First-principles data

We ran r2SCAN meta-GGA on Ag2Ge3Pd2Sr2Zn in No. 3 (SL with (m, n) = (2, 2)) and found that its density is 7.130 g/cm³, its mean distance to the nearest neighbour is 2.695 Å, its lattice constant a is 6.269 Å, its lattice constant b is 6.317 Å, its lattice constant c is 10.43 Å and its β of the conventional cell is 90.09 °.
We ran r2SCAN meta-GGA on KRbTiCl5 in Pmmm (1 + 1 superlattice) and found that its density is 2.416 g/cm³, its mean distance to the nearest neighbour is 2.669 Å, its lattice constant a is 4.772 Å, its lattice constant b is 7.024 Å, its lattice constant c is 7.171 Å and its mean distance from Rb to its 10 nearest neighbours is 3.509 Å.
We ran r2SCAN meta-GGA on Cu6InSn in No. 187 (SL with (m, n) = (1, 1)) and found that its density is 9.147 g/cm³, its mean distance to the nearest neighbour is 2.604 Å, its lattice constant a is 5.460 Å, its lattice constant c is 4.323 Å, its mean distance from Sn to its 12 nearest neighbours is 2.733 Å and its mean distance from In to its 12 nearest neighbours is 2.732 Å.
We ran HSE06 hybrid DFT on AlGaTeSSe in Cc (1 + 1 superlattice) and found that its density is 3.842 g/cm³, its mean distance to the nearest neighbour is 2.375 Å, its lattice constant a is 10.37 Å, its lattice constant b is 9.885 Å, its lattice constant c is 7.239 Å and its β of the conventional cell is 128.6 °.
When ordered NbSn0.5Si0.5As in No. 11 (SL with (m, n) = (2, 2)) is calculated with r2SCAN meta-GGA, the density is 7.430 g/cm³, the mean distance to the nearest neighbour is 2.645 Å, the lattice constant a is 7.352 Å, the lattice constant b is 3.648 Å, the lattice constant c is 8.040 Å and the β of the conventional cell is 90.59 °.
We ran r2SCAN meta-GGA on Au5Pt in No. 123 and found that its density is 19.03 g/cm³, its mean distance to the nearest neighbour is 2.872 Å, its lattice constant a is 2.916 Å, its lattice constant c is 12.11 Å and its mean distance from Au to its 12 nearest neighbours is 2.902 Å.
When CuNiP4U2 in No. 115 (SL with (m, n) = (1, 1)) is calculated with DFT (PBEsol), the density is 9.627 g/cm³, the mean distance to the nearest neighbour is 2.525 Å, the lattice constant a is 3.699 Å, the lattice constant c is 9.105 Å, the mean distance from Ni to its 4 nearest neighbours is 2.343 Å and the mean distance from Cu to its 4 nearest neighbours is 2.343 Å.
We ran r2SCAN meta-GGA on Al4PdRh in No. 123 (SL with (m, n) = (1, 1)) and found that its density is 5.216 g/cm³, its mean distance to the nearest neighbour is 2.526 Å, its lattice constant a is 4.141 Å, its lattice constant c is 5.889 Å, its mean distance from Pd to its 8 nearest neighbours is 2.564 Å and its mean distance from Rh to its 8 nearest neighbours is 2.518 Å.
We ran r2SCAN meta-GGA on ordered Hf0.5Ti0.5Nb2 in No. 12 (SL with (m, n) = (2, 2)) and found that its density is 8.946 g/cm³, its mean distance to the nearest neighbour is 2.751 Å, its lattice constant a is 13.53 Å, its lattice constant b is 3.363 Å, its lattice constant c is 9.756 Å and its β of the conventional cell is 90.16 °.
When BiRu2Sb in No. 14 (SL with (m, n) = (2, 2)) is calculated with r2SCAN meta-GGA, the density is 11.39 g/cm³, the mean distance to the nearest neighbour is 2.631 Å, the lattice constant a is 7.573 Å, the lattice constant b is 6.802 Å, the lattice constant c is 6.035 Å and the β of the conventional cell is 90.21 °.
We ran r2SCAN meta-GGA on ordered NiZn0.5Hg0.5Ga in No. 115 (SL with (m, n) = (2, 2)) and found that its density is 9.016 g/cm³, its mean distance to the nearest neighbour is 2.477 Å, its lattice constant a is 4.210 Å, its lattice constant c is 10.87 Å, its mean distance from Zn to its 10 nearest neighbours is 2.697 Å and its mean distance from Hg to its 10 nearest neighbours is 2.777 Å.
We ran r2SCAN meta-GGA on chromium monocarbide in No. 194 and found that its density is 6.379 g/cm³, its mean distance to the nearest neighbour is 2.039 Å, its lattice constant a is 2.716 Å, its lattice constant c is 5.217 Å and its mean distance from C to its 6 nearest neighbours is 2.039 Å.